First-principles data

formula; symmetry; method; splitting of the top two valence bands [eV]
C24H12Cl4O8S8; C2/m; r2SCAN+rVV10; 0.04
C9H14N3O10S3Tb; P-1; r2SCAN+rVV10; 0.06
TlBSe3; Cc; r²SCAN; 0.52
Rb2BaCu2H6; C2/m; r²SCAN; 0.04
MgZnSe2; P-4m2; r2SCAN+rVV10; 0.00
Li4Ca3Si2N6; C2/m; r²SCAN; 0.21
Ba2Ag2Te3; C2/m; r2SCAN+rVV10; 0.07
BaSrAg2Sb2; P-3m1; r2SCAN+rVV10; 0.00
C8H10N2O7S; P-1; r2SCAN+rVV10; 0.35
K3CeY3Se8; R-3m; r2SCAN+rVV10; 0.00
RbAuSe2S; C2/c; r2SCAN+rVV10; 0.20
FrAcS2; R-3m; r2SCAN+rVV10; 0.00
K2MgSnPo4; I-42m; r2SCAN+rVV10; 0.00
C18H14BrNO; P21; r2SCAN+rVV10; 0.00
KAsH2; Pmmn; r²SCAN; 0.58
C10H12Cl2N2; P21/c; r2SCAN+rVV10; 0.00
La3ScS6; R-3; r2SCAN+rVV10; 0.00
LiSeH; Ama2; r²SCAN; 0.59
Ba3B2S6; C2/c; r2SCAN+rVV10; 0.00
InSBr; P3m1; r2SCAN+rVV10; 0.05
columbite-type CaNb2O6; -; r²SCAN; 0.00
Tl2ScInBr6; R-3; r2SCAN+rVV10; 0.95
Fr2RbYBr6; Fm-3m; r2SCAN+rVV10; 0.00
HfTi3O8; P-1; r²SCAN; 0.01
Ba2MgSbAs; Cmc21; r2SCAN+rVV10; 0.03
BaAs; P-62m; r2SCAN+rVV10; 0.00
Li7N2Cl; R-3m; r²SCAN; 0.00
α-SnF2; -; r²SCAN; 0.33
C24H20Br2N2O4; P-1; r2SCAN+rVV10; 0.00
NaNdGa4Se8; Fddd; r2SCAN+rVV10; 0.00
C5H4ClGeNOS; P21/c; r2SCAN+rVV10; 0.00
ZrTiO4; C2/m; r²SCAN; 0.04